Simulation summary

crystal  symmetry  system  functional  relative coherence contribution to the lattice thermal conductivity at 300 K (BTE, machine-learned potential) [%]  MLIP-BTE ratio of four-phonon to total scattering for heat-conducting modes at T = 300 K [%]  mean free path above which phonons carry half of the heat at 300 K (Boltzmann transport, machine-learned potential) [nm]  300 K lattice thermal conductivity (LTC) along a from the Peierls–Boltzmann equation using a machine-learned potential [W m-1 K-1]  κph,b (300 K, MLIP + BTE) [W m-1 K-1]  c-axis κ_lat at 300 K from Boltzmann transport with a machine-learned force field [W m-1 K-1]
monoclinic Pr2GeO5  P21/c  temperature: 300  Boltzmann equation in PET-OMat, on a structure that the potential relaxed and DFT didn't  31.85  12.5  6.3  1.28  1.64  1.64
triclinic Pt2Pd2TeSe2S  P-1  temperature: 300  Boltzmann equation in PET-MAD, on a structure that the potential relaxed and DFT didn't  2.82  8.8  113.5  6.47  6.17  5.48